Simulation summary

At the HSE06 level, interstitial O near the monoclinic HfO2(001)/amorphous SiO2 interface (5.1 Å into the monoclinic HfO2 from interface 2, bonded to 3 Hf + 1 O at charge +2, bonded to 3 Hf at charge -2) (remark: one site in one model; a metastable level; the defect moves or rebonds away from this site; this method missed its lab check) shows a (+1/0) charge transition level above the VBM of monoclinic HfO2 of 0.81 eV, an energy of the monoclinic HfO2 CBM above the (+1/0) defect transition level of 4.87 eV, an ε(+1/0) − E_VBM, a-SiO2 of 1.37 eV, an EC − Et (+1/0, a-SiO2) of 6.10 eV, a (0/-1) charge transition level above the VBM of monoclinic HfO2 of 2.11 eV and an energy of the monoclinic HfO2 CBM above the (0/-1) defect transition level of 3.57 eV.